1. strontium sulfide SrS2 in I4/mcm, T/K = 300: r²SCAN third-order force as a percentage of the second-order force for classical thermal displacements 19, percentage of the inverse lifetime of heat-carrying phonons due to four-phonon collisions 7, off-diagonal contribution to lattice thermal conductivity in percent 3
2. barium calcium aluminum phosphide Ba2CaAl2P4 in C2/m, T/K = 600: r2SCAN+rVV10 third-order force as a percentage of the second-order force for classical thermal displacements 26, percentage of the inverse lifetime of heat-carrying phonons due to four-phonon collisions 12, off-diagonal contribution to lattice thermal conductivity in percent 9